Calculated properties

We ran HISS on the H–O complex (H(i)–O(C)) in 4H-SiC (at the k site of the C sublattice, magnetization 0 μB (charge state +1) and 1 μB (charge state 0), metastable geometry in charge state +1) (remark: this method missed its lab check) and found that its (+/0) level relative to the valence band maximum is 3.23 eV and its (+/0) level's depth below the conduction band minimum is 0.45 eV.

We ran HSE on Al on Si's site next to Al on Si's site in HfSiO4 [I41/amd] (in its lowest form at each charge) (remark: the pair may not be bound; not checked against measurements) and found that its (0/2-) level relative to the valence band maximum is 1.20 eV, its pressure dependence of the (0/-2) level above E_V, d(E_T − E_V)/dP is 7 meV/GPa and its pressure coefficient of the depth of the (0/-2) charge transition level below the conduction band edge is 17 meV/GPa.

We ran DD-r2SCAN on Si on Hf's site next to Ta on Hf's site in HfO2 [Pca21] (in its lowest form at each charge) (remark: its two charges lie on unlike sites or axes; not checked against measurements) and found that its (-/2-) level relative to the valence band maximum is 5.55 eV, its pressure dependence of the (-1/-2) level above E_V, d(E_T − E_V)/dP is 23 meV/GPa and its pressure coefficient of the depth of the (-1/-2) charge transition level below the conduction band edge is -12 meV/GPa.

When an interstitial F atom (F(i)) in cubic InAl3As4 [P-43m] (chemically ordered alloy) is calculated with r2SCAN with HSE06 band edges (remark: a lower state may be missing), the (+/-) level relative to the valence band maximum is 0.25 eV and the (+/-) level's depth below the conduction band minimum is 1.90 eV.